interstitial O in amorphous InGaZnO4 (cooled at 270 K/ps), at a site where it rests at charge 0 as a peroxide ion, with O bonded to Zn at 1.91 Å, Ga at 2.05 Å, and O bonded to Ga at 1.98 Å, Zn at 1.99 Å by HISS (remark: a learned potential made the glass; not checked against measurements, and a related check on crystals missed; one site in one model) → transition level below conduction band (0/-2) 1.65 eV, transition level above valence band (0/-2) 1.72 eV